DFT-r2SCAN gives La$_2$C$_2$Te [C2/c] a reflectance (450 nm) of 19 %, a reflectance (550 nm) of 29 %, a reflectance (633 nm) of 41 % and a reflectance (650 nm) of 43 %. DFT-r2SCAN predicts that YNiB$_4$ [Cmmm] has a reflectance (450 nm) of 41 %, a reflectance (550 nm) of 39 %, a reflectance (633 nm) of 40 % and a reflectance (650 nm) of 40 %. DFT-r2SCAN predicts that Ni$_4$AuZn$_5$ [P4/mmm] has a reflectance (450 nm) of 39 %, a reflectance (550 nm) of 55 %, a reflectance (633 nm) of 63 % and a reflectance (650 nm) of 65 %. DFT-r2SCAN gives TaCu$_2$Au$_3$ [P4/mmm] a reflectance (450 nm) of 50 %, a reflectance (550 nm) of 60 %, a reflectance (633 nm) of 70 % and a reflectance (650 nm) of 71 %. DFT-r2SCAN predicts that Dy2Ni3Si5 [Ibam] has a reflectance (450 nm) of 48 %, a reflectance (550 nm) of 48 %, a reflectance (633 nm) of 49 % and a reflectance (650 nm) of 49 %. DFT-r2SCAN predicts that La2Pd3PtGa4 [P-4m2] has a reflectance (450 nm) of 45 %, a reflectance (550 nm) of 58 %, a reflectance (633 nm) of 61 % and a reflectance (650 nm) of 62 %. DFT-r2SCAN gives ordered Hf$_{0.5}$Zr$_{0.5}$Si [P2$_1$/m] a reflectance (450 nm) of 44 %, a reflectance (550 nm) of 48 %, a reflectance (633 nm) of 53 % and a reflectance (650 nm) of 53 %. DFT-r2SCAN gives BaCu$_5$ZnP$_2$ [P4/mmm] a reflectance (450 nm) of 38 %, a reflectance (550 nm) of 39 %, a reflectance (633 nm) of 45 % and a reflectance (650 nm) of 45 %. DFT-r2SCAN predicts that SrCu$_3$Zn$_2$ [Cmcm] has a reflectance (450 nm) of 65 %, a reflectance (550 nm) of 71 %, a reflectance (633 nm) of 75 % and a reflectance (650 nm) of 75 %. DFT-r2SCAN gives ScRhSi$_2$ [Pnma] a reflectance (450 nm) of 52 %, a reflectance (550 nm) of 52 %, a reflectance (633 nm) of 49 % and a reflectance (650 nm) of 48 %. DFT-r2SCAN gives Zr$_5$NiSn$_3$ [P6$_3$/mcm] a reflectance (450 nm) of 46 %, a reflectance (550 nm) of 49 %, a reflectance (633 nm) of 46 % and a reflectance (650 nm) of 46 %. DFT-r2SCAN predicts that La$_5$Zn$_5$Ga$_2$ [C2/m] has a reflectance (450 nm) of 53 %, a reflectance (550 nm) of 57 %, a reflectance (633 nm) of 58 % and a reflectance (650 nm) of 57 %. DFT-r2SCAN predicts that La5PtZn2 [Pbam] has a reflectance (450 nm) of 58 %, a reflectance (550 nm) of 65 %, a reflectance (633 nm) of 65 % and a reflectance (650 nm) of 65 %. DFT-r2SCAN predicts that YPt$_8$Sb$_2$ [C2/m] has a reflectance (450 nm) of 50 %, a reflectance (550 nm) of 54 %, a reflectance (633 nm) of 57 % and a reflectance (650 nm) of 58 %. DFT-r2SCAN predicts that BaMg$_2$Au$_2$Sn$_2$ [R$\bar{3}$m] has a reflectance (450 nm) of 49 %, a reflectance (550 nm) of 44 %, a reflectance (633 nm) of 43 % and a reflectance (650 nm) of 43 %. DFT-r2SCAN predicts that Hf$_3$C$_2$S [P6$_3$/mmc] has a reflectance (450 nm) of 38 %, a reflectance (550 nm) of 48 %, a reflectance (633 nm) of 50 % and a reflectance (650 nm) of 51 %. DFT-r2SCAN gives YAu$_2$Si$_2$ [P4/nmm] a reflectance (450 nm) of 53 %, a reflectance (550 nm) of 57 %, a reflectance (633 nm) of 54 % and a reflectance (650 nm) of 53 %. DFT-r2SCAN gives VH$_2$ (vanadium dihydride) [I4/mmm] a reflectance (450 nm) of 45 %, a reflectance (550 nm) of 51 %, a reflectance (633 nm) of 52 % and a reflectance (650 nm) of 53 %. DFT-r2SCAN predicts that Zr$_6$AuZn$_5$ [Immm] has a reflectance (450 nm) of 50 %, a reflectance (550 nm) of 54 %, a reflectance (633 nm) of 54 % and a reflectance (650 nm) of 53 %. DFT-r2SCAN gives MgPtAl$_2$ [Cmcm] a reflectance (450 nm) of 48 %, a reflectance (550 nm) of 53 %, a reflectance (633 nm) of 66 % and a reflectance (650 nm) of 68 %. DFT-r2SCAN gives IrPtCuGa [F$\bar{4}$3m] a reflectance (450 nm) of 51 %, a reflectance (550 nm) of 51 %, a reflectance (633 nm) of 55 % and a reflectance (650 nm) of 56 %. r²SCAN+rVV10 gives La$_6$PtS$_5$ [C2/m] a reflectance (450 nm) of 15 %, a reflectance (550 nm) of 20 %, a reflectance (633 nm) of 52 % and a reflectance (650 nm) of 55 %. r²SCAN+rVV10 gives PdSe$_2$ (palladium diselenide) [R$\bar{3}$m] a reflectance (450 nm) of 63 %, a reflectance (550 nm) of 58 %, a reflectance (633 nm) of 58 % and a reflectance (650 nm) of 58 %. DFT-r2SCAN predicts that LaNi$_3$Pt$_2$ [P6/mmm] has a reflectance (450 nm) of 57 %, a reflectance (550 nm) of 60 %, a reflectance (633 nm) of 63 % and a reflectance (650 nm) of 64 %. DFT-r2SCAN predicts that YRh$_2$IrGa$_4$ [R$\bar{3}$m] has a reflectance (450 nm) of 44 %, a reflectance (550 nm) of 48 %, a reflectance (633 nm) of 49 % and a reflectance (650 nm) of 49 %. DFT-r2SCAN predicts that Sc$_2$MnCo$_3$ [P6$_3$/mmc] has a reflectance (450 nm) of 55 %, a reflectance (550 nm) of 57 %, a reflectance (633 nm) of 58 % and a reflectance (650 nm) of 58 %. DFT-r2SCAN predicts that La$_2$Pt$_3$Au$_4$ [Fmmm] has a reflectance (450 nm) of 51 %, a reflectance (550 nm) of 56 %, a reflectance (633 nm) of 60 % and a reflectance (650 nm) of 60 %. DFT-r2SCAN gives ZrCrB [P4/nmm] a reflectance (450 nm) of 53 %, a reflectance (550 nm) of 58 %, a reflectance (633 nm) of 62 % and a reflectance (650 nm) of 62 %. DFT-r2SCAN predicts that Th$_7$Ir$_3$ [P6$_3$mc] has a reflectance (450 nm) of 55 %, a reflectance (550 nm) of 68 %, a reflectance (633 nm) of 70 % and a reflectance (650 nm) of 71 %. DFT-r2SCAN gives SrMgGe [P4/nmm] a reflectance (450 nm) of 56 %, a reflectance (550 nm) of 52 %, a reflectance (633 nm) of 47 % and a reflectance (650 nm) of 47 %. r²SCAN+rVV10 predicts that NdSbTe [P4/nmm] has a reflectance (450 nm) of 40 %, a reflectance (550 nm) of 28 %, a reflectance (633 nm) of 35 % and a reflectance (650 nm) of 37 %. DFT-r2SCAN gives ZrTiZnAl [P4mm] a reflectance (450 nm) of 48 %, a reflectance (550 nm) of 52 %, a reflectance (633 nm) of 54 % and a reflectance (650 nm) of 54 %.